| Formula | Symmetry | Case | Theory | Remark | Result |
|---|---|---|---|---|---|
| monoclinic GaIn5As5Sb | #8 | - | PBEsol | - | calculated gap between filled and empty levels 0.000 eV |
| rhombohedral ordered Hg0.2Zn0.8Se0.4Te0.6(11-20) surface | #160 | 4.2 Å film | HISS | doubtful: it includes the strain energy of another functional's geometry | surface energy 0.2 J/m2 |
| rhombohedral Co3Fe2(0001) surface | #166 | 10.1 Å film | optPBE-vdW | not the ground state; doubtful: it includes the strain energy of another functional's geometry | surface energy 2.4 J/m2 |
| PbTe3 | P4/nmm | - | PET-OMAD-S (machine-learned potential) | - | lowest optical phonon at the zone centre (negative if imaginary) 10.15 cm⁻¹ |
| rhombohedral ordered In0.2Al0.8As0.2Sb0.8(11-20) surface | #160 | 8.7 Å film | HSE06 | - | ionization energy 5.3 eV |
| trigonal SnNb2Ba3O9 | #164 | - | SevenNet-0 (machine-learned potential) | - | volume 15 Å³/atom |
| tetragonal Ga4PtRh | #123 | substitutional Zn impurity at the Ga site, 1 in 16 | PBEsol | - | density of states within about 0.4 eV of the Fermi level 0.434 states/eV per atom |
| Ba2Mn2AlIn5 | I4/mmm | - | r²SCAN | not the ground state | density 6.079 g/cm³; mean distance to the nearest neighbour 2.749 Å; lattice constant a 7.302 Å; lattice constant c 10.10 Å; mean distance from Al to its 2 nearest neighbours 2.443 Å; mean distance from In to its 2 nearest neighbours 2.588 Å |
| orthorhombic Np(001) surface | - | 3.5 Å film | PBEsol | - | work function 3.3 eV |
| tetragonal Fe8Si(101) surface | #139 | 9.3 Å film | HISS | doubtful: it includes the strain energy of another functional's geometry | surface energy -0.5 J/m2 |
| monoclinic MnAg3F7 | #8 | - | HSE06 | - | largest spin moment on one atom 2.691 μB |
| LiVF6 | C2/m | (010) surface, 10.8 Å film | r²SCAN | - | surface energy 0.2 J/m2 |
| delta-Mn2GeO4(010) surface | - | 9.3 Å film | r²SCAN+rVV10 | not the ground state; doubtful: the result may have an error that comes from the set-up or the analysis | largest spin moment on one atom 4.317 μB |
| hexagonal BeNaP(11-20) surface | #194 | 3.7 Å film | PBEsol | - | electron affinity 2.3 eV |
| tetragonal LaCaSe2 | #123 | substitutional K impurity at the La site, 25% K | HSE06 | - | density of states within about 0.4 eV of the Fermi level 0.239 states/eV per atom |
| rhombohedral ScYO3 | #148 | neutral Sc vacancy, 40-atom cell | r²SCAN | - | mean outward shift of the defect site's first shell of neighbours 0.288 Å; largest shift of a host atom 0.410 Å |
| tetragonal Ag2Au | #139 | - | r²SCAN | - | density of states within about 0.4 eV of the Fermi level 0.267 states/eV per atom |
| Mg2Sc2RhAg3 | I4/mmm | - | LDA | - | volume 17 Å³/atom |
| orthorhombic ordered Sc0.4In0.4Ga0.2N(010) surface | #71 | 6.8 Å film | sX-LDA | - | ionization energy 4.7 eV |
| cubic ReSTe | #216 | - | HSE06 | - | calculated widest gap near the Fermi level 0.573 eV; calculated gap between filled and empty levels 0.573 eV |
| monoclinic Fe4ZrHf2Ge4 | #12 | neutral Zr on the Hf site, 33-atom cell | rVV10 | - | density of states within about 0.4 eV of the Fermi level 0.824 states/eV per atom; spin polarisation near the Fermi level -29.50 %; net spin moment of the cell 16.6 μB; largest spin moment on one atom 1.897 μB |
| chalcopyrite InAgSe2(110) surface | - | 10.7 Å film | LDA | doubtful: it includes the strain energy of another functional's geometry | surface energy 0.4 J/m2 |
| Y3Cu2Zn4 | C2/m | (110) surface, 7.9 Å film | HSE03 | - | calculated band gap 0.0 eV |
| orthorhombic SnZrSe4 | #36 | free-standing 2D crystal, 2 layers | r²SCAN+D3(BJ) | - | cleavage energy 0.4 J/m2 |